When F1 Hf1 N1 in P21/c, #14 is calculated with DFT (r2SCAN), the mean linear thermal expansion coefficient at room temperature within the full quasi-harmonic approximation (r2SCAN) is 8.1 ppm/°C, the percentage of the positive CTE contribution offset by negative-Grüneisen modes at room temperature (r2SCAN) is 2 %, the min. directional CLTE (r2SCAN, 300 K) is -15.2 ppm/°C and the highest linear thermal expansivity over all directions at room temperature from r2SCAN is 29.3 ppm/°C.